Within HSE06@PBE, SnGeSe₂ (P2₁/m) is found to have a computed smallest direct gap of 1.240 eV. Ga₂PAs (P3m1) was studied in HSE06@PBE, where its computed smallest direct gap equals 1.618 eV. When GaP0.5As0.5 (alloy, F-43m) is measured, the smallest direct gap is 2.04 eV (polycrystal, 1e+17 carriers per cm³, 300 K, electroreflectance). the B₂NP(11-20) surface (P3m1) (8.7 Å thick layer) was studied in HSE06 hybrid DFT, where its computed smallest direct gap equals 1.809 eV. AlB₃N₃P (Cm) was studied in HSE06@PBE, where its computed smallest direct gap equals 1.869 eV.